Computed values

Q: What does r2SCAN give for wurtzite AlN with Gd on 33.3% of the cation sites ((0001) film at -3% biaxial strain, one quasi-random Al32Gd16N48 cell, single domain) (remark: not checked against measurements)?
A: The piezoelectric constant e33 is 0.96 C/m², the piezoelectric constant e31 is -0.85 C/m², the piezoelectric constant e15 is -0.78 C/m² and the piezoelectric constant e31,f of a clamped film is -1.27 C/m².

Q: What does r2SCAN give for Ca-Ti co-doped wurtzite AlN with 16.7% Ca and 16.7% Ti on the cation sites ((0001) film at -3% biaxial strain, one quasi-random Al32Ca8Ti8N48 cell, single domain) (remark: not checked against measurements)?
A: The piezoelectric constant e33 is 0.86 C/m², the piezoelectric constant e31 is -0.73 C/m², the piezoelectric constant e15 is -0.49 C/m² and the piezoelectric constant e31,f of a clamped film is -1.08 C/m².